Crystal	Symmetry	Case	Method	Remark	V/N [Å3/atom]
tetragonal TiRu2Pt2Al3	P4mm, #99	-	HISS+SOC	-	13.8
monoclinic Au2InGaSe2Te2	C2, #5	-	DFT-PBEsol	-	28.3
rhombohedral RbK2Cu3As2	R-3m, #166	-	DFT-r2SCAN	-	25.0
trigonal In2Al4N3As3	P3m1, #156	-	DFT-HSE06	-	17.7
tetragonal ScTaO4 (scandium tantalate)	I41md, #109	-	SevenNet-0 (machine-learned potential)	-	12.2
rhombohedral ordered GeS0.8Te0.2	R-3m, #166	-	r²SCAN+rVV10	-	20.7
TiSn2Se6	C2/m	-	DFT (LDA)	-	23.3
TiHfCAs	P-6m2	-	PET-OMat-S (machine-learned potential)	-	14.7
monoclinic Ta4CN3	Pm, #6	-	DFT-r2SCAN	-	11.8
HF	Cmc21	at 1 GPa	PET-OMAD-S+D3(BJ) (machine-learned potential)	doubtful: it relaxed to a cell whose proportions differ from the given one's by over 8%	8.1
trigonal Mg2V4CN	P-3m1, #164	-	MACE-MPA-0 (machine-learned potential)	-	13.0
Fe4BiAs	Imma	-	vdW-DF2	-	18.0